Computed values

Sc2GeS in No. 194 by HISS (remark: without LO-TO splitting) => maximum zone-center phonon frequency (no LO-TO splitting) 333 cm-1
Na3Ag2AuC6 in No. 12 by GW (G0W0 from PBE) => calculated band gap 2.45 eV